{"formula": "In2ScAl2N5", "sg": "I-4m2", "xc": "r2SCAN+rVV10", "orientationally averaged effective hole mass (harmonic average) [mₑ]": 0.883}
{"formula": "K₂ZrF₆", "sg": "P-62m, #189", "case": "fixed K₂UF₆ cell", "xc": "PET-OMat-S (machine-learned potential)", "Voigt–Reuss–Hill shear modulus [GPa]": 13.78, "E_VRH [GPa]": 35.45, "elastic stiffness constant C11 [GPa]": 49.54, "elastic stiffness constant C12 [GPa]": 28.61, "elastic stiffness constant C13 [GPa]": 5.46, "elastic stiffness constant C33 [GPa]": 70.05}
{"formula": "Fe₂O₃", "sg": "Ia-3, #206", "lab value": "a = 9.4 Å (β); Fe2O3 (hematite, R-3c): density 5200 kg/m³ (293 K)", "xc": "DFT-r2SCAN", "calculated density [g/cc]": 5.030, "average nearest-neighbour interatomic distance [Å]": 2.001, "length of lattice vector a [Å]": 9.448, "average distance from the Fe site to its 6 nearest neighbors [Å]": 2.037}
{"formula": "ZrNbFe2P2", "sg": "Pmn21", "case": "+4.5% shear strain between [001] and [010]", "xc": "AM05", "theoretical E_g [eV]": 0.0}
{"formula": "NbMoCu3Al3", "sg": "Pmm2", "case": "+1.2% uniaxial strain along [001]", "xc": "DFT-r2SCAN", "volume [A^3/atom]": 14}
{"formula": "CaIrSn₂", "sg": "Cmcm, #63", "case": "sheared by +1.5% between the [010] and [001] axes", "xc": "DFT (LDA)", "theoretical E_g [eV]": 0.0}
{"formula": "RbTlSc₂S₄", "sg": "P-6m2, #187", "xc": "GAM", "volume [A^3/atom]": 25}
{"formula": "Ta₅S₈", "sg": "C2/m, #12", "case": "biaxially strained by +2.4% in the (100) plane", "xc": "r2SCAN+D3(BJ)", "theoretical E_g [eV]": 0.0}
{"formula": "ZrNbVN₃", "sg": "Imm2, #44", "case": "-2.4% equibiaxial strain in (001), other strain components zero", "xc": "DFT-PBEsol", "average nearest-neighbour interatomic distance [Å]": 2.095, "min. N–1NN distance [Å]": 2.033, "largest N–ligand distance in the first coordination shell [Å]": 2.236}
{"formula": "C₁₄H₂₄Si₂", "sg": "C2/m, #12", "xc": "r2SCAN+D3(BJ)-ATM+SOC", "theoretical E_g [eV]": 4.9}
{"formula": "Co₂HfSi₂", "sg": "I4/mmm, #139", "xc": "DFT-PBEsol", "heat of formation [eV per atom]": -0.8}
{"formula": "K₂CuAuBr₆", "sg": "I4/mmm, #139", "xc": "PET-MAD-S 1.6 (machine-learned potential)", "lowest zone-centre optic mode frequency (negative when imaginary) [cm⁻¹]": -38.30}
{"formula": "CaZrNb₂O₈", "sg": "I-4m2, #119", "case": "sheared by +4.5% between the [110] and [001] axes", "xc": "DFT-r2SCAN", "theoretical E_g [eV]": 3.7}
{"formula": "IrAu3", "sg": "Pm-3m", "xc": "DFT-HSE06", "theoretical E_g [eV]": 0.0}
{"formula": "IrNi₃Cu₄", "sg": "Cmm2, #35", "xc": "DFT-PBEsol", "heat of formation [eV per atom]": 0.1}
{"formula": "C₆H₁₀Cl₄N₄Pt", "sg": "P-1, #2", "case": "at 6 gigapascals", "xc": "M05", "theoretical smallest valence-to-conduction band gap at the same k-point [eV]": 5.317}